Calculated properties

* monoclinic HgNO2 (P21/c, #14), at 1.5 GPa: HSE06+D3(BJ) (remark: doubtful: it relaxed to a cell whose proportions differ from the given one's by over 8%) V/N 16 Å³/atom
* tetragonal LuAgF4 (P4/mmm, #123): HSE06+BSE (remark: doubtful) lowest direct exciton binding energy 1.986 eV